HSE06@PBE predicts that trigonal Ga5AlAs6 (P3m1) (+0.8% strain applied along the [1-100] axis) has a calculated smallest direct gap of 0.905 eV.
LDA predicts that a sheet of SnPtS4 (+1% uniaxial strain along a shortest lattice vector) has a calculated smallest direct gap of 1.616 eV.
HSE06@PBE gives monoclinic InGa4AlP6 (Cm) ((100) in-plane biaxial strain of +1.5%) a calculated smallest direct gap of 2.080 eV.
PBEsol gives tetragonal TaVO5 (I4mm) (remark: doubtful: the gap is so narrow that the bands may be crossed or inverted) a calculated smallest direct gap of 0.129 eV.
HSE06@PBE predicts that a sheet of PbS (on the lattice of PbSe) has a calculated smallest direct gap of 2.231 eV.
GLLB-SC predicts that a freestanding sheet of GeSnSe4 (biaxial strain ε∥ = +1.6%) has a calculated smallest direct gap of 0.976 eV.
r2SCAN gives Li2BaSrBr6 (P4/mmm) a calculated smallest direct gap of 4.177 eV.
HSE06@PBE gives monoclinic Mg2GeSiN4 (Pc) (+1% strain applied along the [100] axis) a calculated smallest direct gap of 5.149 eV.
HSE06@PBE gives a freestanding sheet of HSnPO3 (+2.25% in-plane uniaxial strain perpendicular to the shortest lattice vector) a calculated smallest direct gap of 5.338 eV.
HSE06@PBE predicts that 2H-AgGaO2 (P6_3/mmc) ((0001) in-plane biaxial strain of -1.2%) has a calculated smallest direct gap of 3.197 eV. Experiment gives unstrained AgGaO2 (β, Pna21) a band gap of 2.1 eV.
r2SCAN gives cubic CaSnO3 (Pm-3m) (lattice fixed to that of CaTiO3) a calculated smallest direct gap of 5.599 eV.
LDA gives wurtzite ZnO (P63mc) a calculated smallest direct gap of 0.807 eV. Experimentally, it has a band gap of 3.4 eV (0 K).